Compound, Symmetry, Functional, Remark, Result, experiment
HgIn2Se3, C2/m, DFT-HSE06, -, calculated smallest direct gap 1.95 eV, -
AgZnCl3, C2/c, DFT-HSE06, -, calculated smallest direct gap 3.81 eV; calculated electronic band gap Eg with SOC included 3.74 eV, -
dolomite-type SrSn(BO3)2, R-3, DFT-HSE06, -, calculated smallest direct gap 6.33 eV; crystallographic density Dx 4.51 g/cm³; formation energy with respect to competing phases -15 meV per atom, -
Rb2GeBr2F4, I4/mmm, DFT-HSE06, -, calculated smallest direct gap 4.84 eV, -
ordered Mg0.25Cd0.5Zn0.25Te, I-4, DFT-HSE06, -, calculated smallest direct gap 2.05 eV; crystallographic density Dx 5.13 g/cm³; formation energy with respect to competing phases 6 meV per atom, -
Ca2Ga2O5, Pbca, DFT-HSE06, -, calculated smallest direct gap 4.94 eV, -
Na2InTi(PO4)3, Cc, DFT-HSE06, -, calculated smallest direct gap 4.14 eV, -
Cu2CdSnTeSe3, Cm, DFT-HSE06, -, calculated smallest direct gap 0.58 eV, -
chalcopyrite zinc germanium arsenide, -, DFT-HSE06, -, calculated smallest direct gap 1.04 eV, band gap = 1.15 eV
InGeS3, R-3, DFT-HSE06, -, calculated smallest direct gap 2.71 eV, -
Ca4GeN4, C2/c, DFT-r2SCAN, -, calculated smallest direct gap 2.42 eV, -
Sr2TmTaO6, P21/c, DFT-HSE06, 4f levels left out, calculated smallest direct gap 5.55 eV, -